Calculated properties

Q: What does r2SCAN give for the (001) surface of monoclinic Ca₂InRhO₆ in P2₁/c (terminated by O over O, InRh, O, O and O and, on the other side, terminated by O over Ca₂O)?
A: The mean surface energy is 1.26 J/m² and the mean tensile surface stress averaged over directions is 0.6 N/m.

Q: What does r2SCAN give for the (112̄0) surface of hexagonal Y₃Zr₃CuTe₂ in P6̄2m (terminated by Zr over 2 Y and CuTe₂ and, on the other side, terminated by Y over 2 Zr)?
A: The mean surface energy is 1.07 J/m² and the mean tensile surface stress averaged over directions is 0.3 N/m.

Q: What does r2SCAN give for the (110) surface of Zr3Au2Al in Fd-3m (ending in Zr2Au2Al over Au and, on the other side, ending in Au over 2 Zr)?
A: The mean surface energy is 1.73 J/m² and the mean tensile surface stress averaged over directions is 1.6 N/m.

Q: What does r²SCAN+rVV10 give for the (111̄) surface of monoclinic Cu₂CdGeTe₂Se₂ in C2 (terminated by CuSe over CuTe and, on the other side, terminated by Ge over CdTeSe)?
A: The mean surface energy is 0.57 J/m² and the mean tensile surface stress averaged over directions is 0.6 N/m.